Calculated properties

When As substituting for S (site 5 of 6) in Cd2ZnS3 (Cm) (1 in 18) is calculated with PBEsol (remark: doubtful), the M_tot per cell is 0.344 Bohr magnetons and the maximum local spin moment is 0.085 Bohr magnetons.

When Mg2SeTe (R3m) is calculated with HSE06, the theoretical Eg (direct) is 2.607 eV.

When the point defect Cr_{Ge} in GeHf2 (I4/mcm) (1 in every 8 substituted) is calculated with MACE-MPA-0 (machine-learned potential), the substitutional energy is 2.37 eV.

When As3Cs2Na8PRb2 (Fmm2) is calculated with PBEsol, the cell volume per atom is 31.7 Å^3/atom.

When the (110) surface of TiRuRhZn (F-43m) (6.4 Å film) is calculated with r²SCAN+SOC, the theoretical energy band gap is 0.00 eV.

When the (010) surface of Ba2RuO2Se2 (C2/m) (10.0 Å film) is calculated with HSE06, the CBM depth below vacuum is 2.55 eV.

When I6Na2Pt (R-3) is calculated with rev-vdW-DF2, the unit-cell edge length a is 7.617 angstrom, the unit cell dimension c is 18.85 angstrom, the ρ_calc is 5.273 g/cm^3, the mean NN distance is 2.819 angstrom and the average spacing between adjacent layers is 6.282 angstrom.

When Pt2SnY (P6_3/mmc) is calculated with SevenNet-l3i5 (machine-learned potential), the formation energy is -1.01 eV per atom.

We ran r²SCAN+rVV10 on the (110) IrOTi3 surface (Cmcm) (5.7 Å thick) and found that its theoretical energy band gap is 0.00 eV.

When the (001) CaPRh surface (P2_13) (12.3 Å thick) is calculated with PBEsol, the work function Φ is 3.86 eV.

When the point defect Fe_{Sb} in tetradymite-type Sb2SeTe2 (1 in every 14 substituted) is calculated with LDA, the M_tot per cell is 4.967 Bohr magnetons and the maximum local spin moment is 3.389 Bohr magnetons.

We ran rev-vdW-DF2 on Br6Pb6SSe2 (C2/m) (remark: doubtful: it relaxed to a cell whose proportions differ from the given one's by over 8%) and found that its cell volume per atom is 32.5 Å^3/atom.